Compound  Space group  Case  Functional  Result
TaWS$_4$  Cm  free-standing 2D crystal, 3 layers  PBE+D3(BJ)  average DOS within approximately ±0.2 eV of the Fermi level 0.411 states/eV per atom
fcc copper  -  -  LDA  average DOS within approximately ±0.2 eV of the Fermi level 0.299 states/eV per atom; Fermi velocity averaged over the Fermi surface 10.93 10⁵ m/s
(100) ThPd$_2$Si$_2$ surface  I4/mmm  8.4 Å film  LDA  average DOS within approximately ±0.2 eV of the Fermi level 0.699 states/eV per atom
ordered Zr$_{0.5}$Ti$_{0.5}$N  P$\bar{6}$m2  -  LDA  average DOS within approximately ±0.2 eV of the Fermi level 0.289 states/eV per atom
ordered W$_{0.8}$Mo$_{0.2}$  Fmmm  -  GGA-PBEsol  average DOS within approximately ±0.2 eV of the Fermi level 0.475 states/eV per atom
(001) C54 titanium disilicide surface  -  6.4 Å film  GGA-PBE  average DOS within approximately ±0.2 eV of the Fermi level 0.916 states/eV per atom
Fe$_2$CoNi  Pmmm  -  r²SCAN  average DOS within approximately ±0.2 eV of the Fermi level 0.795 states/eV per atom; Fermi velocity averaged over the Fermi surface 3.591 10⁵ m/s; spin polarisation of the electronic states near the Fermi level -67.45 %; largest single-site spin moment (m$_{max}$) 2.805 Bohr magnetons
(111) fluorite-type cobalt disilicide surface  -  15.3 Å film  RPBE  average DOS within approximately ±0.2 eV of the Fermi level 0.466 states/eV per atom